First-principles data

DFT (r2SCAN) predicts that Fe at the Ni position (Fe_Ni) in nickel germanide [#129] (1 out of 16) has a density of states N(E) averaged over approximately EF ± 0.4 eV of 0.277 states/eV per atom.
r2SCAN+D3(BJ) predicts that Ag at the Ca position (Ag_Ca) in beta-calcium nitride (1 out of 18) has a substitutional energy of 3.36 eV.
DFT (LDA) predicts that the BaCu2Si (10-10) surface [#194] (10.7 Å thick) has a work function φ of 2.42 eV.
HISS gives a (100) slab of YPd2Au8 (thickness ≈ 7 Å, indices referred to the ordered cell, Ag substituted for the outermost Au) (remark: doubtful) a density of states N(E) averaged over approximately EF ± 0.2 eV of 0.286 states/eV per atom.
DFT (LDA) predicts that the Cs2Hg3Ge2S8 (001) surface [#2] (8.5 Å thick) has a calculated electronic band gap of 1.89 eV.
DFT-PBEsol gives ScZrRu2 [#225] a mean atomic volume of 16.4 A^3/atom.
PET-OMat-S (machine-learned potential) gives Zr2CoGa [#11] (remark: doubtful: it relaxed to a cell whose proportions differ from the given one's by over 8%) a mean atomic volume of 18.0 A^3/atom.
HISS gives TiTa [#123] a density of states N(E) averaged over approximately EF ± 0.4 eV of 1.305 states/eV per atom.
rVV10 predicts that PtTa2S4Se2 [#12] has a bulk modulus K of 45 GPa.
HISS predicts that a (101) slab of Ta5W4Zn (~13 Å slab cut parallel to {510} of the cubic parent structure, with Nb occupying the outermost Ta sites) has a density of states N(E) averaged over approximately EF ± 0.2 eV of 0.493 states/eV per atom.
rev-vdW-DF2 predicts that a sheet of PdP2S6 [C2] (2 layers) has a calculated electronic band gap of 0.74 eV.
DFT (LDA) predicts that Pb at the Te position (Pb_Te) (site 1 of 5) in Ga7Te10 [#155] (1 out of 20) (remark: doubtful: it includes the strain energy of another functional's geometry) has a substitutional energy of 1.53 eV.